Compound & Space group & Method & Remark & Result \\
\hline
CaCr$_6$Sn & Pmma, No. 51 & r2SCAN meta-GGA & - & maximum on-site magnetic moment 3.00 μB; saturation magnetization 0.00 T; magnitude of the spin polarisation of the Fermi-level density of states 0.00 % \\
Hf2VN4 & P4/nmm & r2SCAN meta-GGA & - & maximum on-site magnetic moment 0.48 μB; saturation magnetization 0.00 T; magnitude of the spin polarisation of the Fermi-level density of states 0.00 %; energy change from FM to the most stable non-FM ordering -59 meV per magnetic atom \\
Ta$_2$Co$_9$Si & P-3m1, No. 164 & r2SCAN meta-GGA & the magnetic order is undecided & maximum on-site magnetic moment 1.51 μB; saturation magnetization 0.61 T; magnitude of the spin polarisation of the Fermi-level density of states 66 %; energy change from FM to the most stable non-FM ordering 3 meV per magnetic atom \\
Ba$_{10}$Ni$_5$O$_{17}$ & C2/m, No. 12 & r2SCAN meta-GGA & the magnetic order is undecided & maximum on-site magnetic moment 1.20 μB; saturation magnetization 0.12 T; magnitude of the spin polarisation of the Fermi-level density of states 79 %; energy change from FM to the most stable non-FM ordering 0.0 meV per magnetic atom \\
Ti3RuGa2Ge3 & Amm2 & r2SCAN meta-GGA & - & maximum on-site magnetic moment 0.49 μB; saturation magnetization 0.09 T; magnitude of the spin polarisation of the Fermi-level density of states 36 %; energy change from FM to the most stable non-FM ordering 5 meV per magnetic atom \\
Ag2Ir2O5 & P2/m & r2SCAN meta-GGA & the magnetic order is undecided & maximum on-site magnetic moment 0.06 μB; saturation magnetization 0.01 T; magnitude of the spin polarisation of the Fermi-level density of states 6 %; energy change from FM to the most stable non-FM ordering 0.0 meV per magnetic atom \\
Lu2RuO5 & P212121 & r2SCAN meta-GGA & the magnetic order is undecided & maximum on-site magnetic moment 1.11 μB; saturation magnetization 0.24 T; energy change from FM to the most stable non-FM ordering 0.0 meV per magnetic atom \\
CoPd$_5$Si$_2$ & Pmn2$_1$, No. 31 & r2SCAN meta-GGA & - & maximum on-site magnetic moment 1.80 μB; saturation magnetization 0.00 T; magnitude of the spin polarisation of the Fermi-level density of states 0.00 %; energy change from FM to the most stable non-FM ordering -20 meV per magnetic atom \\
Sr$_3$Fe$_4$O$_9$ & Im-3, No. 204 & r2SCAN+U & - & maximum on-site magnetic moment 3.99 μB; saturation magnetization 0.11 T; energy change from FM to the most stable non-FM ordering -266 meV per magnetic atom \\
NiPd$_6$InTe & I4/mmm, No. 139 & DFT (PBEsol) & the magnetic order is undecided & maximum on-site magnetic moment 0.82 μB; saturation magnetization 0.00 T; magnitude of the spin polarisation of the Fermi-level density of states 0.00 %; energy change from FM to the most stable non-FM ordering -1 meV per magnetic atom \\
SrCrSnAs$_2$ & Pbcm, No. 57 & r2SCAN meta-GGA & - & maximum on-site magnetic moment 2.80 μB; saturation magnetization 0.00 T; magnitude of the spin polarisation of the Fermi-level density of states 0.00 %; energy change from FM to the most stable non-FM ordering -61 meV per magnetic atom \\
Cu$_2$Mn(PO$_4$)$_2$ & P1, No. 1 & r2SCAN+U & - & maximum on-site magnetic moment 4.23 μB; saturation magnetization 0.00 T; energy change from FM to the most stable non-FM ordering -12 meV per magnetic atom \\
FeGa$_2$S$_5$ & Pnnm, No. 58 & r2SCAN+rVV10 & - & maximum on-site magnetic moment 3.38 μB; saturation magnetization 0.00 T; magnitude of the spin polarisation of the Fermi-level density of states 0.00 %; energy change from FM to the most stable non-FM ordering -352 meV per magnetic atom \\
NbMoMn$_3$P$_5$ & P2$_1$/m, No. 11 & r2SCAN+rVV10 & the magnetic order is undecided & maximum on-site magnetic moment 3.19 μB; saturation magnetization 0.00 T; magnitude of the spin polarisation of the Fermi-level density of states 0.00 %; energy change from FM to the most stable non-FM ordering -40 meV per magnetic atom \\
Mn3S4 & C2/m & r2SCAN+rVV10 & the magnetic order is undecided & maximum on-site magnetic moment 3.78 μB; saturation magnetization 0.00 T; magnitude of the spin polarisation of the Fermi-level density of states 0.00 % \\
Mo$_2$CrB$_6$ & R-3m, No. 166 & r2SCAN meta-GGA & - & maximum on-site magnetic moment 2.27 μB; saturation magnetization 0.00 T; magnitude of the spin polarisation of the Fermi-level density of states 0.00 %; energy change from FM to the most stable non-FM ordering -29 meV per magnetic atom \\